First-principles data

Within DFT (PBEsol), Fe4Pt5 (I4/mmm) is found to have a volume of 13.7 Å³ per atom.